Simulation summary

Calculations on MgCl₂(0001) (P-3m1) on top of CaSnO₃(0001) (R-3) with r²SCAN+rVV10 yield a work of separation of 0.254 J/m², a shortest distance across of 2.93 Å and an interface dipole of 0.139 eV.